First-principles data

| Crystal | System | Method | Remark | Thermochemical threshold energy at 0 K [eV] |
|---|---|---|---|---|
| the gas-phase dissociative ionization e⁻ + Nb(NtBu)Cl3 → Nb(NtBu)Cl2⁺ + Cl + 2 e⁻ | - | PBE0-D3(BJ)//ωB97X-D3(BJ) | not checked against measurements | 12.10 |
| dissociation of an isolated AlH(OSiH3) molecule into Al(OSiH3) and H⁻ upon capture of a free electron | - | PBE0-D3(BJ)//ωB97X-D3(BJ) | not checked against measurements | 0.88 |
| the gas-phase dissociative ionization e⁻ + TiCl(NH2)3 → Ti(NH2)3 + Cl⁺ + 2 e⁻ | - | PBE0-D3(BJ)//ωB97X-D3(BJ) | not checked against measurements | 17.44 |
| gas-phase reaction e + IrH → Ir⁺ + H + 2e | - | ωB97M-V//ωB97X-D3(BJ) | not checked against measurements; includes a large, rough spin-orbit shift; a ground state's spin is unsure | 11.89 |
| gas-phase ion-pair dissociation e⁻ + SiBr2I → SiBr2⁺ + I⁻ + e⁻ | - | ωB97M-V//ωB97X-D3(BJ) | not checked against measurements | 7.59 |
| gas-phase dissociative ionization e⁻ + Mg(OEt)2 → Mg(OEt) + OEt⁺ (rearranged) + 2 e⁻ | - | ωB97M-V//ωB97X-D3(BJ) | not checked against measurements | 10.30 |
| gas-phase dissociative electron attachment e⁻ + ZrMeCl3 → ZrMeCl2⁻ + Cl | - | PBE0-D3(BJ)//ωB97X-D3(BJ) | not checked against measurements; a ground state's spin is unsure | 4.09 |
| gas-phase dissociative ionization e⁻ + AlCl3(NCMe) → AlCl3 + MeCN⁺ + 2 e⁻ | NCMe: acetonitrile | B2GP-PLYP-D3(BJ)//ωB97X-D3(BJ) | not checked against measurements | 13.33 |
| gas-phase ion-pair formation e⁻ + SbEt3 → SbEt2⁻ + C2H5⁺ + e⁻ | - | B2GP-PLYP-D3(BJ)//ωB97X-D3(BJ) | not checked against measurements | 9.47 |
| gas-phase dissociative ionization e⁻ + HNEtMe → C2H5⁺ + NHMe + 2 e⁻ | parent molecule: ethylmethylamine | r2SCAN-D4//ωB97X-D3(BJ) | - | 11.34 |
| gas-phase dissociative electron attachment e⁻ + MoO2Et → MoO2⁻ + C2H5 | - | B2GP-PLYP-D3(BJ)//ωB97X-D3(BJ) | not checked against measurements | 1.26 |
| gas-phase ion-pair formation e⁻ + PMe2Ph → PMe2⁺ + Ph⁻ + e⁻ | - | PBE0-D3(BJ)//ωB97X-D3(BJ) | not checked against measurements | 10.52 |
| gas-phase dissociative electron attachment e⁻ + CuCp(PH3) → Cu(PH3)⁻ (as loosely held pieces) + Cp | - | PBE0-D3(BJ)//ωB97X-D3(BJ) | not checked against measurements | 2.68 |
| the gas-phase dissociative ionization e⁻ + PhOMe → Ph + OCH3⁺ (rearranged) + 2 e⁻ | parent molecule: anisole | B2GP-PLYP-D3(BJ)//ωB97X-D3(BJ) | this method's mean absolute error is over its lab check's limit | 11.47 |
| the gas-phase dissociative ionization e⁻ + CH2SH → CH2 + SH⁺ + 2 e⁻ | parent molecule: sulfanylmethyl radical | PBE0-D3(BJ)//ωB97X-D3(BJ) | not checked against measurements | 14.22 |
| gas-phase dissociative electron attachment e⁻ + La(OMe) → La⁻ + OCH3 | - | ωB97M-V//ωB97X-D3(BJ) | not checked against measurements; an atom's spin-orbit lowering may be too small | 4.70 |
| gas-phase dissociative electron attachment e⁻ + Si(NEtMe)(OMe)2 → Si(OMe)2 + NEtMe⁻ | - | r2SCAN-D4//ωB97X-D3(BJ) | not checked against measurements | 1.47 |
| the gas-phase ion-pair formation e⁻ + In(SH)3 → In(SH)2⁺ + SH⁻ + e⁻ | - | r2SCAN-D4//ωB97X-D3(BJ) | not checked against measurements | 8.00 |
| dissociative ionization channel e⁻ + Mo(O2CH) → O2CH⁺ + Mo + 2e⁻ (gas phase, rearranged cation) | - | r2SCAN-D4//ωB97X-D3(BJ) | not checked against measurements | 11.20 |
| gas-phase DEA reaction HfCl4(CO) + e⁻ → HfCl3(CO)⁻ + Cl | - | r2SCAN-D4//ωB97X-D3(BJ) | not checked against measurements | 2.22 |
| gas-phase dissociative attachment (e + SnF2(OH) → OH + SnF2⁻) | - | ωB97M-V//ωB97X-D3(BJ) | not checked against measurements | 0.50 |
| gas-phase dissociative ionization e⁻ + TeCl(OMe) → Te(OMe) + Cl⁺ + 2 e⁻ | - | r2SCAN-D4//ωB97X-D3(BJ) | not checked against measurements | 15.78 |
| COF2⁺ formation from gas-phase CHF2O (e⁻ + CHF2O → COF2⁺ + H + 2e⁻) | parent molecule: difluoromethoxy radical | r2SCAN-D4//ωB97X-D3(BJ) | not checked against measurements | 12.92 |
| gas-phase reaction e + ZrHCl2 → ZrHCl + Cl⁺ + 2e | - | B2GP-PLYP-D3(BJ)//ωB97X-D3(BJ) | not checked against measurements | 18.27 |
| gas-phase dissociative electron attachment e⁻ + TiCp(OH) → Ti(OH) + Cp⁻ | - | ωB97M-V//ωB97X-D3(BJ) | not checked against measurements; a ground state's spin is unsure | 2.75 |
| gas-phase dissociative electron attachment e⁻ + BH2(OEt) → BH(OEt)⁻ + H | - | CCSD(T)//ωB97X-D3(BJ) | not checked against measurements | 4.27 |
| gas-phase ion-pair formation e⁻ + MoCp2F2 → MoCp2F⁺ + F⁻ + e⁻ | - | r2SCAN-D4//ωB97X-D3(BJ) | not checked against measurements | 6.92 |
| gas-phase dissociative attachment (e + GeH2(PH3) → PH3 + GeH2⁻) | - | r2SCAN-D4//ωB97X-D3(BJ) | not checked against measurements | -0.26 |
| dissociation of an isolated GeH2(C2H4) molecule into GeH(C2H4) and H⁻ upon capture of a free electron | - | PBE0-D3(BJ)//ωB97X-D3(BJ) | not checked against measurements | 2.18 |
| gas-phase DEA reaction PO2I + e⁻ → PO2⁻ + I | - | ωB97M-V//ωB97X-D3(BJ) | not checked against measurements | -1.32 |
| ionizing electron–molecule collision e + Ag(CO) → CO + Ag⁺ + 2e in the gas phase | - | ωB97M-V//ωB97X-D3(BJ) | not checked against measurements | 7.29 |
| the gas-phase dissociative ionization e⁻ + AlF → Al + F⁺ + 2 e⁻ | - | B2GP-PLYP-D3(BJ)//ωB97X-D3(BJ) | not checked against measurements | 24.26 |